DFT results

- CuAgBi (#1): r2SCAN+rVV10 ρ_calc 9.85 g/cc, formation energy with respect to competing phases 43 meV per atom, atomization energy per atom 3.24 eV/atom, Fermi-level density of states 0.26 per eV per atom
- MnVN (#129): r²SCAN ρ_calc 6.47 g/cc, atomization energy per atom 5.07 eV/atom, Fermi-level density of states 0.378 per eV per atom
- ErHfZnSi₂ (#129): r²SCAN ρ_calc 8.20 g/cc, formation energy with respect to competing phases 246 meV per atom, Fermi-level density of states 0.56 per eV per atom
- IrTeF7 (P1): r2SCAN+rVV10 ρ_calc 5.75 g/cc, formation energy with respect to competing phases 34 meV per atom, atomization energy per atom 3.74 eV/atom